Simulation summary

MoAg2Cu in I4/mmm, tetragonal; PBEsol; Debye temperature from elastic constants: 302.1 K
Ge3H12GaN in R3m, rhombohedral; HSE06+BSE; electron–hole binding energy of the lowest direct excitonic state: 1.122 eV; photon energy of the first optically allowed exciton resonance: 4.392 eV; n(589 nm) with excitonic effects: 1.900
ordered Hg0.25Zn0.75Se0.25Te0.75 in R3m, rhombohedral; Stillinger-Weber (force field); volume per atom: 28.0 A^3/atom
YCd2BiO6 in R3; HSE06 (remark: without LO-TO splitting); highest phonon wavenumber at q = 0 (without LO–TO splitting): 654 1/cm